DFT results

Calculations on intermetallic Sc2Zn3Ga3 in Pmmm, orthorhombic with r2SCAN meta-GGA yield an enthalpy of formation of -0.46 eV atom⁻¹.

With r2SCAN meta-GGA, we obtain for intermetallic V2CuGa in Pmmm, orthorhombic an enthalpy of formation of -0.18 eV atom⁻¹.

With r2SCAN meta-GGA, we obtain for intermetallic CaMg2Ga10 in Fmmm, orthorhombic an enthalpy of formation of -0.07 eV atom⁻¹.

With r2SCAN meta-GGA, we obtain for intermetallic CaLa2Pd4Al3 in P-4m2, tetragonal an enthalpy of formation of -0.78 eV atom⁻¹.